{"compound": "GaAsO3", "space_group": "R3m", "method": "DFT (r2SCAN)", "remark": "elastically unstable", "ρ [g cm⁻³]": 5.14}
{"compound": "NaCl-type LuBi", "method": "r2SCAN+rVV10", "shortest Lu–Bi distance [angstrom]": 3.08}